Calculated properties

rubidium aluminate (space group Pna2$_{1}$) | r2SCAN | calculated lowest direct bandgap 4.444 eV
Heusler TiAlRu$_{2}$, (110) slab, 4.3 Å film | PBEsol | N(E) within ~0.2 eV of E$_{F}$ 1.126 states/eV per atom
aluminum arsenide, Si at the As position (Si$_{\mathrm{As}}$), 1 in 27 | revPBE (remark: doubtful) | net spin magnetization integrated over the cell 0.126 μB | largest local spin magnetic moment μ$_{spin}$ 0.014 μB
MnNiTe$_{2}$ (space group P$\bar{3}$m1) | PBEsol | lattice parameter a 3.969 Å | c-axis lattice parameter 5.549 Å | D$_{calc}$ 8.092 g/cm^3 | average distance from each atom to its closest neighbor 2.661 Å | closest atom–atom distance 2.642 Å